Simulation summary

| Crystal | System | Theory | Remark | Result |
|---|---|---|---|---|
| gas-phase reaction [CuEt]2 → 2 CuEt | - | a collision-limit estimate on r2SCAN-D4//PBE0-D3(BJ) | not checked against measurements; the dimer is a loose pair | log10(k∞,max/s⁻¹) at 200 °C 4.3; log10(k∞,max/s⁻¹) at 300 °C 6.8; log10(k∞,max/s⁻¹) at 400 °C 8.6 |
| Cu2O(100) model of the Cu native oxide, with 5.6 bridging OH sites per nm² | tetrakis(dimethylamido)hafnium adsorbed on a full inhibitor layer of butylphosphonic acid (bound by BuPO3H2 + OH* → PC4H10O3* + H2O; 5.6 per nm²), 1.43 nm² supercell | r2SCAN+rVV10 | not checked against measurements | adsorption energy for molecular (undissociated) adsorption, negative if favourable -0.56 eV |
| a-SiO2 on (-201)-oriented β-Ga2O3 | model's 25 Ga atoms bonded to six O in the β-Ga2O3 in a stack | PBEsol on HSE06 geometries | atoms' shifts narrowly missed their lab check; one small model of the interface | mean initial-state Ga 2p binding-energy shift (relative to the mean line inside the β-Ga2O3) -0.13 eV; lowest initial-state Ga 2p binding-energy shift (relative to the mean line inside the β-Ga2O3) -0.79 eV; highest initial-state Ga 2p binding-energy shift (relative to the mean line inside the β-Ga2O3) 0.46 eV |
| Ru (0001), bare | reaction CoCp(CO)2 → Co(C5H5)(CO)* + CO* (CoCp(CO)2 = dicarbonyl(cyclopentadienyl)cobalt) at a full inhibitor layer of bis(dimethylamino)dimethylsilane (bound by SiMe2(NMe2)2 → SiC6H17N2* + ½ H2; 1.9 per nm²), 1.57 nm² periodic slab, gas held at 10 Pa | transition-state theory on r2SCAN+rVV10 | not checked against measurements; from a constrained structure, not a true saddle; the inhibitors move aside, over an unknown barrier; the rate leaves out the wait in a deeper state, so may be far too fast; the top may be a constrained point on the way into the layer; with estimated vibrations | Arrhenius Ea of the reaction from the adsorbed state at 250 °C 0.27 eV; log10(A / s⁻¹) for the reaction from the adsorbed state at 250 °C 12.1; log10 of the forward rate constant from the adsorbed state (s⁻¹) at 250 °C 9.4; base-10 logarithm of the reverse rate coefficient in s⁻¹ at 250 °C -11.3; log10 of the reactive sticking probability at 250 °C -3.7 |
| bare (0001)-oriented cobalt surface | surface Co atom (bonded to 9 Co, and to C of the adsorbate; 0.1 Å above the adsorbate-free surface's top heavy atom) beside reacted MgCp2 (split into C5H5Mg (on Co) and C5H5 (on Co)), adsorbed at a surface density of 1.19 × 10¹⁴ per cm² | r2SCAN on r2SCAN+rVV10 geometries | other products may be lower | Bader charge on Co in the ground state 0.14 e; q_Bader(Co) with the core hole (hole charge included) 0.01 e; ground-state spin moment localized on Co 1.69 μ_B; Co local spin moment in the core-ionized state 0.38 μ_B |
| Co on the Ru site at the Σ3 (111)[1-10] symmetric tilt grain boundary of CsCl-type RuAl | areal solute density 6.49 atoms/nm² | PBEsol + Landauer transport | the same calculation in r2SCAN missed its lab check on pure metals' clean boundaries; the functionals differ widely on the added resistance; what a magnetic solute adds depends strongly on the functional; the functionals differ on the solute's moment; may not be converged; its magnetic state is unsure | spin-up RA product 1.92 fΩ m²; specific resistance for spin-down electrons 1.92 fΩ m² |
| β-Si3N4(0001) with 6.0 NH2/nm² and 6.0 NH/nm² | band of the C-H stretch of CH3 bonded to N (the 2nd highest in wavenumber of 4 such; one mode per cell) at the reacting site after the step N-H* + Hf(NEtMe)4 → N-Hf(NEtMe)3* + HNEtMe, cell area 1.5 nm² | PBEsol | not checked against measurements; the product may have lower forms | IR intensity per cell with the field normal to the surface 1.5 km/mol |
| hydrogen-terminated Si(001) 2×1 surface | band of the scissor of GeH2 bonded to two Si (2 modes per cell) at the reacting site before the step H* + H* → H2(g) (with one atom from each of two neighbouring top atoms that aren't dimerised (GeH-H and GeH-H); each site atom also has an outer H), cell area 2.4 nm² | rev-vdW-DF2 | - | intensity-weighted mean harmonic frequency 814 cm-1 |
| skutterudite BaPt4Ge12 | structure optimized with r2SCAN | r2SCAN with spin–orbit coupling + Boltzmann transport with a constant relaxation time | the same calculation in r2SCAN missed its lab check on Hall coefficients for a constant mean free path | weak-field ordinary Hall coefficient at 295 K 1.07 ×10⁻¹⁰ m³/C |
| amorphous In-Ga mixed oxide with a molar In-to-Ga ratio of 3:1 | O atom (bonded to 3 In; 3.36 Å from the defect) at interstitial H (charge -1; as H on metal; nearest metals In at 1.9 Å, In at 2.0 Å, In at 3.2 Å, In at 3.4 Å and In at 3.5 Å) | LAK on r2SCAN geometries | such values missed their lab check; a learned potential made the glass; usually not the lowest form at this charge | ¹⁷O quadrupolar coupling constant C_Q 4.69 MHz |
| gallium(III) phosphide | cobalt-for-gallium substitution, charge state -1, 3 unpaired electrons, free-carrier scattering neglected, defect concentration 1 × 10²⁰ cm⁻³ | r2SCAN + T-matrix and Boltzmann transport | this method missed its lab check on dopants that give free carriers; the defect's scattering is probably a little low; leaves out scattering by the defect's spin or reorientation; the change in the bonds probably reaches beyond the atoms calculated | lattice thermal conductivity (T = 300 K, boundary mean free path Λb = 20 nm) 7.52 W/m·K; lattice thermal conductivity (T = 300 K, boundary mean free path Λb = 100 nm) 19.7 W/m·K; lattice thermal conductivity (T = 300 K, boundary mean free path Λb = 1000 nm) 49.2 W/m·K |
| H/O/TiN(111) with a full O layer on the next-layer N sites and an H:O ratio of 1:3, H sitting on O | reaction O-H* + Hf(NO3)4 → O-Hf(NO3)3* + HNO3, 0.93 nm² supercell | r2SCAN+rVV10 | - | length of the new Hf-O bond in the product 2.23 angstrom |